Simulation summary

CaRh₅P₂ (Immm)
functional: r2SCAN meta-GGA
ρλ along the worst axis: 22.8 ×10⁻¹⁶ Ω m²

Y₄NiPd₃ (Pmm2)
functional: r2SCAN meta-GGA
ρλ along the worst axis: 29.8 ×10⁻¹⁶ Ω m²